Simulation summary

Task: estimate the mBJ result for CuBiO2 (P3m1) (at 4 GPa).
Answer: conduction-band effective mass 3.20 mₑ

Q: What does GGA-PBE give for Na4AgCl5 (Immm)?
A: The conduction-band effective mass is 0.45 mₑ.

Task: estimate the r²SCAN result for cubic Cs3Sb.
Answer: conduction-band effective mass 0.19 mₑ

Task: estimate the GGA-PBEsol result for hexagonal La2O3 (-1.5% biaxial strain in the (11-20) plane).
Answer: conduction-band effective mass 1.25 mₑ

Q: What does GGA-PBEsol give for In2GeSiO7 (Cm) (+2.4% biaxial strain in the (001) plane)?
A: The conduction-band effective mass is 0.28 mₑ.

Q: What does DFT-LDA give for Sc2In2Al3N7 (R3m) (+3% biaxial strain in the (0001) plane)?
A: The conduction-band effective mass is 0.52 mₑ.

Q: What does PBEsol+U give for ordered Hf0.5Ti0.5S2 (P21/m)?
A: The conduction-band effective mass is 0.43 mₑ.

Q: What does GGA-PBE give for 8H-SiC (-0.8% biaxial strain in the (0001) plane)?
A: The conduction-band effective mass is 0.38 mₑ.
Experimentally, unstrained SiC (alpha, wurtzite, P63mc) has an electron mass of 0.6 m_e (300 K).

Q: What does GGA-PBEsol give for ordered Cd0.2Zn0.8S (I-4m2)?
A: The conduction-band effective mass is 0.15 mₑ.

Q: What does GLLB-SC give for AsTaO4 (Cmmm) (at 4.5 GPa)?
A: The conduction-band effective mass is 0.44 mₑ.

Q: What does GLLB-SC give for BaCaOSe (P4/mmm) (at 1.5 GPa)?
A: The conduction-band effective mass is 0.43 mₑ.

Task: estimate the r²SCAN+D3(BJ) result for Ga2AlBAs4 (Pmm2) (remark: doubtful).
Answer: conduction-band effective mass 0.20 mₑ

Task: estimate the PBE+D3(BJ) result for BiSbSTe2 (R3m) (+2% biaxial strain in the (0001) plane).
Answer: conduction-band effective mass 0.17 mₑ

Q: What does RPBE give for InSc2BN4 (Cm) (-1.5% biaxial strain in the (010) plane) (remark: doubtful: it relaxed to a cell whose proportions differ from the given one's by over 8%)?
A: The conduction-band effective mass is 0.32 mₑ.

Q: What does GGA-PBE give for Sr2TiPbO6 (Amm2) (remark: doubtful)?
A: The conduction-band effective mass is 0.89 mₑ.

Q: What does r²SCAN give for YSc6InN8 (C2/m)?
A: The conduction-band effective mass is 0.31 mₑ.

Task: estimate the GGA-PBEsol result for cubic KCdF3 (Pm-3m).
Answer: conduction-band effective mass 0.45 mₑ

Task: estimate the GGA-PBE result for TiO2 (P3121) (+1% uniaxial strain along [0001]).
Answer: conduction-band effective mass 1.20 mₑ
Experiment gives unstrained TiO2 (anatase, I41/amd) an electron mass of 1 m_e (smallest effective mass, slightly oxygen-deficient).

Task: estimate the GGA-PBEsol result for La2O2Se (P-3m1) (+1% biaxial strain in the (10-10) plane, other dimensions held) (remark: doubtful).
Answer: conduction-band effective mass 0.83 mₑ

Task: estimate the GGA-PBE result for ordered Zr0.25Ti0.75O2 (Cm) (remark: doubtful).
Answer: conduction-band effective mass 2.42 mₑ

Q: What does GFN1-xTB (tight binding) give for SiC7 (P-43m)?
A: The conduction-band effective mass is 0.51 mₑ.

Q: What does PBE+D3 give for ordered SnS1.5Se0.5 (Ima2) (+2% biaxial strain in the (001) plane, other dimensions held)?
A: The conduction-band effective mass is 0.40 mₑ.

Task: estimate the GGA-PBE result for TiGe2O6 (C2) (-1% biaxial strain in the (010) plane).
Answer: conduction-band effective mass 1.45 mₑ

Q: What does GFN1-xTB (tight binding) give for ordered W0.5Mo0.5S2 (Pmma) (at 2 GPa)?
A: The conduction-band effective mass is 1.15 mₑ.

Task: estimate the DFT-LDA result for YGa2N3 (P3m1).
Answer: conduction-band effective mass 0.17 mₑ

Task: estimate the DFT-LDA result for MnCl2 (C2/m) (-3% biaxial strain in the (001) plane, other dimensions held).
Answer: conduction-band effective mass 1.59 mₑ

Q: What does r²SCAN give for Zn2SSe (P3m1)?
A: The conduction-band effective mass is 0.17 mₑ.

Q: What does SCAN give for RbBiS2 (R-3m)?
A: The conduction-band effective mass is 0.25 mₑ.

Q: What does GGA-PBEsol give for CaAu2O4 (I41/a)?
A: The conduction-band effective mass is 2.47 mₑ.

Q: What does GGA-PBE give for TiSnSi2O8 (P3)?
A: The conduction-band effective mass is 3.01 mₑ.

Task: estimate the RPBE result for NaAgClBr (R3m).
Answer: conduction-band effective mass 0.33 mₑ

Task: estimate the GFN1-xTB (tight binding) result for CSi13 (R3).
Answer: conduction-band effective mass 0.43 mₑ